First-principles data

[DFT-PBE] Ta4NbC5, (100) thin film, ≈9-Å-thick layer, film plane {211} in the underlying cubic frame, outermost Ta exchanged for W: vacuum work function = 4.75 eV